DFT results

With r²SCAN+rVV10, we obtain for Mn2 Te5 V1 (space group P-6m2, hexagonal) a mean atomic volume of 26 Å³/atom.
With r²SCAN+U, we obtain for Ni10 O17 Re2 (space group P-3, trigonal) a mean atomic volume of 11 Å³/atom.